Simulation summary

YNiCu [Pmma]
functional: DFT (PBEsol)
density of electronic states g(E) within roughly 0.2 eV on either side of the Fermi level: 0.654 states/eV per atom

MnTe [P4/nmm]
functional: r²SCAN-L
remark: not the ground state; doubtful
Fermi-surface average of v$_F$: 2.228 10⁵ m/s

Cs2Au2SeS5 [C2]
functional: BLYP
remark: doubtful
m$_h$* (harmonic average over directions): 2.142 m_e

Ag$_2$CuIn [P3m1], under 8 GPa
functional: DFT (PBEsol)
atomic volume: 15.8 Å3/atom